Calculated properties

Task: estimate the DFT-r2SCAN result for the (201) surface of V5C2 in C2/m.
Answer: work function 4.67 eV

Q: What does r2SCAN+rVV10 give for Bi3InTe6 in Cm?
A: The volume is 34.1 Å³/atom.

Q: What does DFT-HSE06 give for rhombohedral ZnHfO$_3$ in R-3c?
A: The calculated band gap is 5.21 eV.

Q: What does the study of doping limits (r2SCAN+rVV10, against HSE06's band edges) give for Ag2CdSnTe4 in I-42m?
A: The n-type doping limit below the conduction-band bottom is 0.12 eV, the p-type doping limit above the valence-band top is 0.07 eV and the lower doping limit is 0.07 eV.

Task: estimate the HSEsol result for orthorhombic In$_4$Se$_3$ (tetraindium triselenide) in Pnnm.
Answer: calculated band gap 0.64 eV
In experiments on In4Se3 (Pnnm), the band gap is 0.65 eV.

Q: What does the study of doping limits (r2SCAN+rVV10, against HSE06's band edges) give for monoclinic Cu$_2$CdSiTeSe$_3$ in Cm?
A: The n-type doping limit below the conduction-band bottom is 0.68 eV, the p-type doping limit above the valence-band top is 0.02 eV and the lower doping limit is 0.02 eV.

Q: What does r2SCAN+rVV10 give for orthorhombic Zr$_2$Hg$_3$In$_3$ in Pmmm?
A: The elongation of the equilibrium shape is 1.01, the flatness of the equilibrium shape is 1, the mean surface energy of the equilibrium shape is 1.26 J/m², the formation energy of a 5 nm particle is -0.110 eV per atom and the sphericity of the equilibrium shape is 0.95.

Task: estimate the rev-vdW-DF2 result for monoclinic Ti$_2$SbSe$_6$ in C2/m.
Answer: net moment 0.00 μB/atom